DFT results

ordered Sn0.25Ge0.75 [No. 63], (001)-oriented surface, slab thickness 4.2 Å, H-passivated | PBEsol | electron affinity (EA) 3.3 eV
Rb2ZrF6 [P-3m1] | HISS | computed maximum bandgap in the neighbourhood of the Fermi energy 10.38 eV | computed energy gap between occupied and unoccupied states 10.38 eV